{"formula": "Cd on InGaP2(001)", "xc": "r2SCAN with HSE06 band edges", "remark": "this method failed a lab check: a barrier's change between two contacts on one III–V crystal; this method failed a lab check: a barrier's change between two nitrides or other such compounds on Si or Ge", "Ec − EF at the interface [eV]": 1.27, "EF − Ev at the interface [eV]": 0.46}